| Formula | Symmetry | System | Theory | Remark | Result |
|---|---|---|---|---|---|
| C6H6AgNO3S | P21/c | self-trapped hole | r2SCAN+rVV10 | - | polaron binding energy 0.26 eV; level position above the VBM 0.75 eV; energy cost of the lattice distortion 0.49 eV |
| GeSiS₄ | I-4 | small electron polaron | r2SCAN meta-GGA | - | polaron binding energy 0.25 eV; level position below the CBM 1.01 eV; energy cost of the lattice distortion 0.76 eV; migration barrier 0.25 eV |
| pyrochlore Y2Ge2O7 | Fd-3m | self-trapped electron | r2SCAN meta-GGA | no self-trapped carrier was found | polaron binding energy 0.00 eV |
| gamma-Ge3N4 | Fd-3m | self-trapped electron | r2SCAN meta-GGA | no self-trapped carrier was found | polaron binding energy 0.00 eV |